| Compound | Space group | Case | Theory | Remark | Result |
|---|---|---|---|---|---|
| gas-phase reaction Si(NHEt)(NMe2)3 → Si(NH2)(NMe2)3 + C2H4 | - | - | transition-state theory on PBE0-D3(BJ) | not checked against measurements | base-10 logarithm of the high-pressure limiting rate constant (in s⁻¹) at 200 °C -18.2; base-10 logarithm of the high-pressure limiting rate constant (in s⁻¹) at 300 °C -12.7; base-10 logarithm of the high-pressure limiting rate constant (in s⁻¹) at 400 °C -8.8 |
| SiC (silicon carbide) | P63mc, no. 186 | Si vacancy at the Si-core 90° Shockley partial in the basal plane, 4H polytype, Burgers vector 1/3⟨1-100⟩, line along ⟨11-20⟩, glide plane (0001), core structure: glide set, with the double-period reconstruction, one defect per 12.3 Å of line | HSE06 on r²SCAN geometries | not checked against measurements; a neighbour fills the vacancy at the core or in the bulk | (+2/+1) transition level above the bulk valence band maximum for the defect in bulk material 1.31 eV; (+1/-1) transition level above the bulk valence band maximum for the defect in bulk material 2.05 eV; (-1/-2) transition level above the bulk valence band maximum for the defect in bulk material 2.41 eV; (-2/-3) transition level above the bulk valence band maximum for the defect in bulk material 2.68 eV |